DFT results

rock-salt MgO, substitutional Pt impurity at the Mg site (Pt_{Mg}), charge -1, spin 1/2, about D4h symmetry, nucleus: Mg with 6 O at 2.09 to 2.13 Å, 2.95 Å from the atom with the most spin, mean of 4 alike / DD-PBE0 on HSE06 geometries (remark: the isotropic part lacks core polarization) / isotropic ²⁵Mg hyperfine coupling a 0.63 MHz / axial ²⁵Mg hyperfine coupling b (A∥ = a + 2b) -0.13 MHz